DFT results

B in place of Al paired with Sc in place of Al at the 180° domain wall on (11-20) in wurtzite AlN, the armchair inversion boundary, charge 0, defect at (0.333, 0.667, 0) and (-0.333, 0.333, -0.5) of the non-polar parent's cell, one defect per 107 Å² of wall, wall moving held flat
functional: PBEsol on r2SCAN+rVV10 geometries
remark: not checked against measurements
ΔE_barrier for the DW to pass the defect, overall, easier direction: 1.984 eV
largest overall uphill energy for the domain wall to get past the defect, harder of the two directions: 2.068 eV
domain-wall motion barrier without the defect, for the same wall area: 1.873 eV